{"formula": "a shorted capacitor of tetragonal (P4mm) KNbO3 (001) between LaO-ended LaNiO3(001) electrodes", "case": "17 cation planes thick, ending in NbO2, cubic perovskite LaNiO3 strained to fit the film, started as one domain, polarity named as it started", "xc": "r2SCAN+rVV10", "remark": "not checked against measurements; the film split into two opposed domains, so its polarization and field are only means", "strain normal to the interface at the film's mid-thickness, taking bulk with the same in-plane lattice as zero [%]": -1.0}